Calculated properties

amorphous indium zinc oxide with an atomic In:Zn ratio of 1:1, Zn atom (bonded to 4 O; 3.28 Å from the defect) at an O vacancy holding one H (charge +1; as H on metal; the missing O was bonded to 1 In and 3 Zn; nearest metals In at 1.8 Å, Zn at 2.1 Å, Zn at 2.3 Å, Zn at 3.1 Å and Zn at 3.3 Å) | r²SCAN (remark: not checked against measurements; a learned potential made the glass; includes a lasting rearrangement of the glass; without the cell's charged background, about 0.2 eV higher per unit of positive charge; with the core hole its sign may differ) | initial-state ΔBE(Zn 1s) vs. the Zn mean in the defect-free film: 0.05 eV | Zn 1s binding energy shift without final-state effects, relative to the same atom in the absence of the defect: 0.05 eV
amorphous In-Ga-Zn oxide (In:Ga:Zn = 1:4:1), Zn atom (bonded to 5 O; 3.54 Å from the defect) at interstitial H (charge +1; as a hydroxyl; nearest metals Ga at 2.3 Å, Zn at 2.3 Å, Ga at 2.4 Å, Ga at 2.5 Å and In at 2.8 Å) | r²SCAN (remark: not checked against measurements; a learned potential made the glass; without the cell's charged background, about 0.2 eV higher per unit of positive charge; with the core hole its sign may differ) | initial-state ΔBE(Zn 1s) vs. the Zn mean in the defect-free film: 0.14 eV | Zn 1s binding energy shift without final-state effects, relative to the same atom in the absence of the defect: 0.12 eV
amorphous Ga-Zn oxide (Ga:Zn = 2:1), Zn atom (bonded to 4 O; 3.11 Å from the defect) at interstitial H (charge -1; as H on metal; nearest metals Ga at 1.6 Å, Zn at 2.5 Å, Zn at 3.0 Å, Zn at 3.1 Å and Zn at 3.2 Å) | r²SCAN (remark: not checked against measurements; a learned potential made the glass; usually not the lowest form at this charge; without the cell's charged background, about 0.2 eV higher per unit of positive charge; with the core hole its sign may differ) | initial-state ΔBE(Zn 1s) vs. the Zn mean in the defect-free film: 0.14 eV | Zn 1s binding energy shift without final-state effects, relative to the same atom in the absence of the defect: 0.04 eV
amorphous indium zinc oxide with an atomic In:Zn ratio of 1:3, Zn atom (bonded to 4 O; 3.43 Å from the defect) at an O vacancy with one H 3.4 Å away (charge -1; as H on metal; the missing O was bonded to 3 In and 1 Zn; the metals nearest to the vacant site are In at 1.7 Å, Zn at 2.0 Å, Zn at 2.2 Å, Zn at 2.7 Å and Zn at 3.0 Å) | r²SCAN (remark: not checked against measurements; a learned potential made the glass; it may ionize in a larger cell; metals trap two of the electrons, and in HSE06 such forms are almost never as stable as charge +1; without the cell's charged background, about 0.2 eV higher per unit of positive charge; with the core hole its sign may differ) | initial-state ΔBE(Zn 1s) vs. the Zn mean in the defect-free film: -0.40 eV | Zn 1s binding energy shift without final-state effects, relative to the same atom in the absence of the defect: -0.16 eV
amorphous 2:1:3 indium-gallium-zinc oxide, Zn atom (bonded to 4 O; 3.47 Å from the defect) at an O vacancy holding two H (charge 0; as two H on metals; the missing O was bonded to 3 In and 1 Zn; nearest metals In at 2.0 Å, Zn at 2.3 Å, In at 2.5 Å, In at 2.5 Å and Zn at 2.6 Å) | r²SCAN (remark: not checked against measurements; a learned potential made the glass; with the core hole its sign may differ) | initial-state ΔBE(Zn 1s) vs. the Zn mean in the defect-free film: 0.47 eV | Zn 1s binding energy shift without final-state effects, relative to the same atom in the absence of the defect: 0.04 eV
amorphous gallium zinc oxide with an atomic Ga:Zn ratio of 1:2, Zn atom (bonded to 3 O; to 4 O without the defect; 1.93 Å from the defect) at an O vacancy holding one H (charge -1; as H on metal; the missing O was bonded to 1 Ga and 3 Zn; nearest metals Zn at 1.7 Å, Ga at 1.9 Å, Zn at 1.9 Å, Zn at 2.0 Å and Zn at 3.5 Å) | r²SCAN (remark: not checked against measurements; a learned potential made the glass; it may ionize in a larger cell; metals trap two of the electrons, and in HSE06 such forms are almost never as stable as charge +1; without the cell's charged background, about 0.2 eV higher per unit of positive charge; with the core hole its sign may differ) | initial-state ΔBE(Zn 1s) vs. the Zn mean in the defect-free film: 0.32 eV | Zn 1s binding energy shift without final-state effects, relative to the same atom in the absence of the defect: 0.45 eV
low-density amorphous InGaZnO4 (5.24 g/cm³), Zn atom (bonded to 5 O; to 4 O without the defect; 3.13 Å from the defect) at an O vacancy (charge 0; the missing O was bonded to 2 Ga and 1 Zn; nearest metals Ga at 1.3 Å, Ga at 1.5 Å, Zn at 3.1 Å, Ga at 3.9 Å and In at 3.9 Å) | r²SCAN (remark: not checked against measurements; a learned potential made the glass; with the core hole its sign may differ) | initial-state ΔBE(Zn 1s) vs. the Zn mean in the defect-free film: 0.02 eV | Zn 1s binding energy shift without final-state effects, relative to the same atom in the absence of the defect: 0.10 eV
amorphous Ga-Zn oxide (Ga:Zn = 1:1), Zn atom (bonded to 4 O; 3.62 Å from the defect) at an O vacancy holding one H (charge +1; as H on metal; the missing O was bonded to 2 Ga and 1 Zn; nearest metals Zn at 1.9 Å, Ga at 2.0 Å, Ga at 3.1 Å, Zn at 3.3 Å and Zn at 3.5 Å) | r²SCAN (remark: not checked against measurements; a learned potential made the glass; without the cell's charged background, about 0.2 eV higher per unit of positive charge; with the core hole its sign may differ) | initial-state ΔBE(Zn 1s) vs. the Zn mean in the defect-free film: 0.01 eV | Zn 1s binding energy shift without final-state effects, relative to the same atom in the absence of the defect: 0.02 eV
amorphous indium zinc oxide with an atomic In:Zn ratio of 2:1, Zn atom (bonded to 4 O; 3.17 Å from the defect) at an O vacancy holding two H (charge +2; as one H on metal and a hydroxyl; the missing O was bonded to 4 In; nearest metals In at 2.1 Å, In at 2.3 Å, In at 2.3 Å, In at 2.7 Å and Zn at 3.7 Å) | r²SCAN (remark: not checked against measurements; a learned potential made the glass; without the cell's charged background, about 0.2 eV higher per unit of positive charge; with the core hole its sign may differ) | initial-state ΔBE(Zn 1s) vs. the Zn mean in the defect-free film: 0.63 eV | Zn 1s binding energy shift without final-state effects, relative to the same atom in the absence of the defect: 0.33 eV
amorphous gallium zinc oxide with an atomic Ga:Zn ratio of 1:5, Zn atom (bonded to 4 O; 3.84 Å from the defect) at interstitial H (charge -1; as a hydroxyl; nearest metals Zn at 2.4 Å, Zn at 2.5 Å, Zn at 2.5 Å, Zn at 2.8 Å and Zn at 3.1 Å) | r²SCAN (remark: not checked against measurements; a learned potential made the glass; it may ionize in a larger cell; metals trap two of the electrons, and in HSE06 such forms are almost never as stable as charge +1; without the cell's charged background, about 0.2 eV higher per unit of positive charge; with the core hole its sign may differ) | initial-state ΔBE(Zn 1s) vs. the Zn mean in the defect-free film: 0.22 eV | Zn 1s binding energy shift without final-state effects, relative to the same atom in the absence of the defect: 0.07 eV
amorphous 1:1:4 indium-gallium-zinc oxide, Zn atom (bonded to 4 O; 3.74 Å from the defect) at an O vacancy (charge 0; the missing O was bonded to 4 Zn; nearest metals Zn at 1.6 Å, Zn at 1.7 Å, Zn at 1.8 Å, Zn at 1.8 Å and Ga at 3.5 Å) | r²SCAN (remark: not checked against measurements; a learned potential made the glass; with the core hole its sign may differ) | initial-state ΔBE(Zn 1s) vs. the Zn mean in the defect-free film: -0.54 eV | Zn 1s binding energy shift without final-state effects, relative to the same atom in the absence of the defect: 0.01 eV
amorphous indium zinc oxide with an atomic In:Zn ratio of 1:2, Zn atom (bonded to 4 O; 3.64 Å from the defect) at interstitial H (charge -1; as a hydroxyl; nearest metals Zn at 2.2 Å, Zn at 2.2 Å, Zn at 2.6 Å, In at 2.7 Å and In at 2.9 Å) | r²SCAN (remark: not checked against measurements; a learned potential made the glass; it may ionize in a larger cell; metals trap two of the electrons, and in HSE06 such forms are almost never as stable as charge +1; without the cell's charged background, about 0.2 eV higher per unit of positive charge; with the core hole its sign may differ) | initial-state ΔBE(Zn 1s) vs. the Zn mean in the defect-free film: 0.04 eV | Zn 1s binding energy shift without final-state effects, relative to the same atom in the absence of the defect: 0.30 eV
amorphous Ga-Zn oxide (Ga:Zn = 5:1), Zn atom (neighbours O at 1.89, 1.95, 2.03 and 2.08 Å; nearest metal Ga at 2.99 Å; 3.84 Å from the defect) at interstitial H (charge +1; as a hydroxyl; nearest metals Ga at 2.3 Å, Zn at 2.3 Å, Ga at 2.7 Å, Ga at 3.0 Å and Ga at 3.6 Å) | r²SCAN (remark: not checked against measurements; a learned potential made the glass; without the cell's charged background, about 0.2 eV higher per unit of positive charge; with the core hole its sign may differ) | initial-state ΔBE(Zn 1s) vs. the Zn mean in the defect-free film: -0.10 eV | Zn 1s binding energy shift without final-state effects, relative to the same atom in the absence of the defect: -0.54 eV
amorphous indium zinc oxide with an atomic In:Zn ratio of 1:5, Zn atom (bonded to 4 O; 3.47 Å from the defect) at interstitial H (charge -1; as H on metal; nearest metals Zn at 1.7 Å, In at 1.9 Å, In at 2.8 Å, Zn at 2.8 Å and Zn at 2.9 Å) | r²SCAN (remark: not checked against measurements; a learned potential made the glass; usually not the lowest form at this charge; without the cell's charged background, about 0.2 eV higher per unit of positive charge; with the core hole its sign may differ) | initial-state ΔBE(Zn 1s) vs. the Zn mean in the defect-free film: 0.13 eV | Zn 1s binding energy shift without final-state effects, relative to the same atom in the absence of the defect: -0.11 eV
amorphous In-Ga-Zn oxide (In:Ga:Zn = 4:1:1), Zn atom (bonded to 5 O; 3.54 Å from the defect) at interstitial H (charge -1; as a hydroxyl; nearest metals In at 2.6 Å, In at 2.7 Å, In at 2.7 Å, In at 2.7 Å and In at 2.7 Å) | r²SCAN (remark: not checked against measurements; a learned potential made the glass; the structure isn't a minimum in HSE06; it may ionize in a larger cell; metals trap two of the electrons, and in HSE06 such forms are almost never as stable as charge +1; without the cell's charged background, about 0.2 eV higher per unit of positive charge; with the core hole its sign may differ) | initial-state ΔBE(Zn 1s) vs. the Zn mean in the defect-free film: -0.04 eV | Zn 1s binding energy shift without final-state effects, relative to the same atom in the absence of the defect: 0.07 eV
amorphous 4:2:3 indium-gallium-zinc oxide, Zn atom (bonded to 5 O; 3.72 Å from the defect) at an O vacancy (charge 0; the missing O was bonded to 2 In and 1 Zn; nearest metals In at 1.8 Å, Zn at 2.0 Å, In at 2.1 Å, In at 3.5 Å and Ga at 3.5 Å) | r²SCAN (remark: not checked against measurements; a learned potential made the glass; with the core hole its sign may differ) | initial-state ΔBE(Zn 1s) vs. the Zn mean in the defect-free film: -0.09 eV | Zn 1s binding energy shift without final-state effects, relative to the same atom in the absence of the defect: 0.01 eV
amorphous 1:3:6 indium-gallium-zinc oxide, Zn atom (with a share of the trapped electrons; neighbours O at 1.99, 2.05 and 2.05 Å; nearest metal Zn at 2.51 Å; 4.37 Å from the defect) at interstitial H (charge -1; as a hydroxyl; nearest metals Zn at 2.5 Å, Ga at 2.5 Å, Zn at 2.5 Å, Ga at 2.7 Å and Zn at 3.0 Å) | r²SCAN (remark: not checked against measurements; a learned potential made the glass; metals trap two of the electrons, and in HSE06 such forms are almost never as stable as charge +1; includes a lasting rearrangement of the glass; without the cell's charged background, about 0.2 eV higher per unit of positive charge; with the core hole its sign may differ) | initial-state ΔBE(Zn 1s) vs. the Zn mean in the defect-free film: 0.59 eV | Zn 1s binding energy shift without final-state effects, relative to the same atom in the absence of the defect: 0.72 eV
amorphous 2:1:1 indium-gallium-zinc oxide, Zn atom (bonded to 5 O; to 4 O without the defect; 3.57 Å from the defect) at an O vacancy holding one H (charge -1; as H on metal; the missing O was bonded to 3 In and 1 Zn; nearest metals In at 1.8 Å, In at 2.1 Å, Zn at 2.2 Å, In at 2.3 Å and Ga at 3.2 Å) | r²SCAN (remark: not checked against measurements; a learned potential made the glass; it may ionize in a larger cell; metals trap two of the electrons, and in HSE06 such forms are almost never as stable as charge +1; without the cell's charged background, about 0.2 eV higher per unit of positive charge; with the core hole its sign may differ) | initial-state ΔBE(Zn 1s) vs. the Zn mean in the defect-free film: -0.19 eV | Zn 1s binding energy shift without final-state effects, relative to the same atom in the absence of the defect: 0.06 eV
amorphous 3:1:2 indium-gallium-zinc oxide, Zn atom (bonded to 5 O; 3.85 Å from the defect) at an O vacancy (charge 0; the missing O was bonded to 2 In, 1 Ga and 1 Zn; nearest metals In at 1.7 Å, Ga at 1.8 Å, In at 2.7 Å, Zn at 2.7 Å and Ga at 3.6 Å) | r²SCAN (remark: not checked against measurements; a learned potential made the glass; with the core hole its sign may differ) | initial-state ΔBE(Zn 1s) vs. the Zn mean in the defect-free film: 0.12 eV | Zn 1s binding energy shift without final-state effects, relative to the same atom in the absence of the defect: -0.03 eV
amorphous 1:1:2 indium-gallium-zinc oxide, Zn atom (bonded to 4 O and 1 H; to 4 O without the defect; 1.75 Å from the defect) at an O vacancy holding one H (charge -1; as H on metal; the missing O was bonded to 1 Ga and 2 Zn; nearest metals Zn at 1.6 Å, Ga at 1.7 Å, Zn at 2.1 Å, Zn at 3.2 Å and Ga at 3.3 Å) | r²SCAN (remark: not checked against measurements; a learned potential made the glass; it may ionize in a larger cell; metals trap two of the electrons, and in HSE06 such forms are almost never as stable as charge +1; without the cell's charged background, about 0.2 eV higher per unit of positive charge; with the core hole its sign may differ) | initial-state ΔBE(Zn 1s) vs. the Zn mean in the defect-free film: -0.13 eV | Zn 1s binding energy shift without final-state effects, relative to the same atom in the absence of the defect: -0.09 eV
amorphous indium zinc oxide with an atomic In:Zn ratio of 5:1, Zn atom (neighbours O at 1.98, 1.98 and 2.05 Å; H at 1.63 Å; nearest metal In at 3.16 Å; 1.63 Å from the defect) at an O vacancy holding two H (charge +2; as one H on metal and a hydroxyl; the missing O was bonded to 2 In and 1 Zn; nearest metals Zn at 1.9 Å, In at 2.3 Å, In at 2.5 Å, Zn at 2.7 Å and In at 3.4 Å) | r²SCAN (remark: not checked against measurements; a learned potential made the glass; without the cell's charged background, about 0.2 eV higher per unit of positive charge; with the core hole its sign may differ) | initial-state ΔBE(Zn 1s) vs. the Zn mean in the defect-free film: 0.68 eV | Zn 1s binding energy shift without final-state effects, relative to the same atom in the absence of the defect: 0.76 eV